Computed values

With DFT-r2SCAN, we obtain for Mn2As (space group Pm) a nearest-neighbour bond length d(Mn–As) of 2.43 Å.

With r2SCAN+rVV10, we obtain for Na2Pt(OH)6 (space group P-3) a mean Na on-site force constant of 68 N/m, a mean Pt on-site force constant of 755 N/m, a mean O on-site force constant of 394 N/m and a mean H on-site force constant of 265 N/m.

Calculations on Ca3AlP3 (space group Pnma) (at 300 K) with DFT-r2SCAN yield a 100 × F_cubic/F_harmonic at classical thermal displacements of 18, a percent of heat-carrying phonon scattering due to four-phonon processes of 6 and a wave-like tunneling share of κ_L in percent of 9.

With DFT-r2SCAN, we obtain for double perovskite La2MgPtO6 (at T = 600 K) a median mean free path of heat carriers of 24 nm, a median group velocity v_g of the heat carriers of 2.8 km s⁻¹ and a median relaxation time of heat-carrying phonons of 7.0 ps.

Calculations on BaGa2As2O7 (space group R32) with DFT-r2SCAN yield an ordinary index of refraction n_o (E ⊥ c) of 1.774 and a refractive index for light polarized along the c axis of 1.684.

Calculations on AgSb5O13 (space group Cmcm) with DFT-r2SCAN yield a one-dimensional r.m.s. amplitude of vibration of silver atoms at 298 K of 0.168 Å, a one-dimensional r.m.s. amplitude of vibration of antimony atoms at 298 K of 0.058 Å and a one-dimensional r.m.s. amplitude of vibration of oxygen atoms at 298 K of 0.083 Å.

With DFT-r2SCAN, we obtain for forsterite (Mg2SiO4) (space group Pnma) a fixed-lattice el-ph contribution to dE_g/dT at room temperature of -0.66 meV/K, an electron-phonon zero-point renormalization of the band gap (fixed lattice) of -634 meV and a vibrational correction to the static bandgap at room temperature without lattice expansion of -722 meV.

With DFT-r2SCAN, we obtain for Ti3SnO8 (space group P2) a max. longitudinal piezo coefficient e of 2.04 C m⁻², a max. longitudinal piezo coefficient d of 9.7 pC/N, a highest piezoelectric d constant for shear deformation of 24.2 pC/N, a hydrostatic charge coefficient d_h (absolute value) of 3.8 pC/N, a max. longitudinal piezo voltage constant g of 24.9 mV m/N and a square of the maximum thickness-mode electromechanical coupling factor of 3.3 %.